Computed values

r2SCAN+rVV10 gives orthorhombic CuMnInSe3 (space group C222_1) a V/N of 24.3 A^3/atom.
HSE06 predicts that monoclinic Ca2WO5 (space group P2_1/c) has a V/N of 12.9 A^3/atom.
r2SCAN+rVV10 predicts that V5S8 (space group C2/m) has a V/N of 17.1 A^3/atom.
r2SCAN+rVV10 gives orthorhombic SrTh2As3 (space group Immm) a V/N of 28.0 A^3/atom.
r2SCAN+U gives BaSr7Cu8F32 (space group I422) a V/N of 14.4 A^3/atom.
r²SCAN predicts that tetragonal YRhGa3Ge (space group I4mm) has a V/N of 18.4 A^3/atom.
r2SCAN+U predicts that orthorhombic VSbO5 (space group P2_12_12_1) has a V/N of 15.2 A^3/atom.
HSE06 gives orthorhombic TiSnO4 (space group P2_12_12) a V/N of 10.9 A^3/atom.
HSE06 predicts that tetragonal lithium metathioborate (LiBS2) (space group I-42d) has a V/N of 14.6 A^3/atom.
r²SCAN gives tetragonal BaFeIrAs2 (space group I-4m2) a V/N of 21.3 A^3/atom.
r²SCAN gives orthorhombic HoTcAl (space group Imma) a V/N of 18.5 A^3/atom.
HSE06 predicts that In12TaSb3O28 (space group C2/m) has a V/N of 12.1 A^3/atom.
r²SCAN gives orthorhombic lanthanum yttrium oxide a V/N of 15.3 A^3/atom.
r²SCAN predicts that rhombohedral LaY (space group R3m) has a V/N of 35.7 A^3/atom.
LDA gives tetragonal Rb2BaTa2O7 (space group I4/mmm) a V/N of 14.7 A^3/atom.
HSE06+D3 predicts that orthorhombic RbInTe (space group Pnma) has a V/N of 36.8 A^3/atom.